With HSE06, we obtain for YBiO₄(010) (C2/c) (11.0 Å film) a mean nearest-neighbour distance of 2.041 Å, a distance between the top and bottom atomic planes of the slab of 10.40 Å and a shortest interatomic contact of 1.982 Å.

With HISS, we obtain for a Fe substitutional on In in Hf₃InN₂ (P6₃/mmc) (1 in 6) a M_tot per cell of 2.301 Bohr magnetons and a highest spin moment of any atom of 3.292 Bohr magnetons.

With HSE06, we obtain for Fe₃AlGe(10-11) (R-3m) (12.6 Å film) a calculated bandgap energy of 0.00 eV.

With r2SCAN+SOC, we obtain for Hf₃TiIn(110) (Cmcm) (8.1 Å film) an E_vac − E_F of 3.85 eV.

Calculations on SrCaAuAl(110) (Amm2) (7.8 Å film) with r²SCAN yield an E_vac − E_F of 3.08 eV.

With r²SCAN, we obtain for an O substitutional on F in CsReF₆ (R-3) (1 in 18) a calculated maximum gap around the Fermi energy of 3.026 eV and a calculated energy of the lowest unoccupied state relative to the highest occupied state of 0.382 eV.

Calculations on a Se substitutional on I (site 2 of 2) in InSnI₃ (Cmcm) (1 in 18) with HSE06 yield a calculated energy of the lowest unoccupied state relative to the highest occupied state of 0.823 eV, a M_tot per cell of 1 Bohr magnetons and a highest spin moment of any atom of 0.283 Bohr magnetons.

Calculations on Ga2CrAlO6 (R3) with r²SCAN yield a bulk elastic modulus of 240 GPa.

Calculations on the (010) surface of Ir2Rh3 (P21/m) (3.8 Å film) with PBEsol yield a surface energy per unit area of 3.03 J/m².

With r²SCAN, we obtain for a Ni substitutional on Si in zinc silicate-V (1 in 4) a highest spin moment of any atom of 1.956 Bohr magnetons.

With OFR2, we obtain for Nb₂S (C2/m) a DOS near E_F (about ±0.4 eV) of 0.578 states/eV per atom.

Calculations on the (100) surface of Ba2TaS2Se2 (I4/mmm) (4.8 Å film) with HSEsol yield a calculated bandgap energy of 0.00 eV.

Calculations on HfZrCN(11-20) (P3m1) (8.0 Å film) with optB88-vdW yield an E_vac − E_F of 3.83 eV.

Calculations on the neutral Si vacancy (next to 5 Si, 1 V and 4 W) in VW₄Si₁₀ (Fmmm) (45-atom cell) with r²SCAN yield a DOS near E_F (about ±0.4 eV) of 0.319 states/eV per atom.

With PET-OMAD-S (machine-learned potential), we obtain for a neutral Zr interstitial in ScZr₄N (P-1) (36-atom cell, from the pure elements) an energy of formation of 2.87 eV.

With mBEEF, we obtain for the neutral Ta vacancy in TaIrCu₄ (F-43m) (24-atom cell, from the pure elements) (remark: doubtful: it includes the strain energy of another functional's geometry) an energy of formation of 3.86 eV.

Calculations on WAs₄ (C2/c) with SevenNet-0 (machine-learned potential) (remark: doubtful: it relaxed to a cell whose proportions differ from the given one's by over 8%) yield a ΔE_f of 0.00 eV/atom.

With HSE06, we obtain for CdZn₂STe₂ (C222) a calculated bandgap energy of 0.66 eV.

Calculations on the neutral Rh vacancy (site 2 of 3) in W₃Rh₅ (Amm2) (32-atom cell, W-rich) with HSE06 (remark: doubtful: it includes the strain energy of another functional's geometry) yield an energy of formation of 2.93 eV.

Calculations on K₃Rb₂AuO₂Te (P-4m2) with PBEsol yield a G_VRH of 10.83 GPa, an E_Hill of 28.14 GPa, a maximum zone-centre vibrational frequency of the computational cell of 589.4 1/cm, a mixing enthalpy with respect to P4/mmm K₅AuO₂Te and P4/mmm Rb₅AuO₂Te of 8.723 meV per atom, a Poisson's ratio (Voigt–Reuss–Hill average) of 0.299 and a longitudinal acoustic velocity (polycrystalline average) of 3.129 km s⁻¹.

Calculations on a neutral Xe interstitial in SrCuBiSe3 (P-1) (36-atom cell, from the pure elements) with PET-OMAD-S (machine-learned potential) yield an energy of formation of 1.91 eV.

Calculations on Mn substituting for Ni (site 2 of 7) in PtNi7Ge5Si3 (Pm) (1 in 14) with PET-OMat-S (machine-learned potential) yield a substitutional energy of 0.50 eV.

Calculations on neutral antisite Sb on the Al sublattice in InAlBSb₃ (Imm2) (30-atom cell) with OFR2 yield a DOS near E_F (about ±0.4 eV) of 0.234 states/eV per atom.

Calculations on YIr2O6 (P-31m) with MS-B86bl (remark: not the ground state) yield a magnetization M of 0.33 Bohr magnetons per atom.

With HISS+SOC, we obtain for MgY₂Cu₂(100) (P4/mbm) (11.4 Å film) an E_vac − E_F of 3.18 eV.

With PBEsol, we obtain for Y substituting for Sc in ScBiO4 (Cmmm) (1 in 4) a substitutional energy of 0.04 eV.

With HSE06, we obtain for a Mo substitutional on Ta in Ba₂TiTaO₆ (Fm-3m) (1 in 4) (remark: doubtful) a substitutional energy of 1.54 eV.

Calculations on Hf2NiCu3Al2 (P3m1) with MACE-MPA-0 (machine-learned potential) yield a G_VRH of 69.45 GPa, an E_Hill of 179.3 GPa, a single-crystal elastic constant C11 of 236.3 GPa, a single-crystal elastic constant C12 of 102.4 GPa, a single-crystal elastic constant C13 of 87.63 GPa and a single-crystal elastic constant C33 of 257.6 GPa.

With PBEsol, we obtain for La6Co2Pd (P-31m) a DOS near E_F (about ±0.2 eV) of 1.099 states/eV per atom, a G_VRH of 9.93 GPa, an E_Hill of 25.82 GPa, a single-crystal elastic constant C11 of 41.58 GPa, a single-crystal elastic constant C12 of 14.88 GPa and a single-crystal elastic constant C13 of 12.01 GPa.

With r2SCAN+SOC, we obtain for a neutral In vacancy in Ca5Cu2In (Fmmm) (32-atom cell) a DOS near E_F (about ±0.4 eV) of 0.658 states/eV per atom.

With MACE-MPA-0 (machine-learned potential), we obtain for the (10-10) surface of CoAuCu4Sn6 (P-3m1) (10.6 Å film) a surface energy per unit area of 0.66 J/m².

Calculations on a freestanding sheet of Ta₂BSe₂ with r²SCAN yield an E_vac − E_F of 5.28 eV.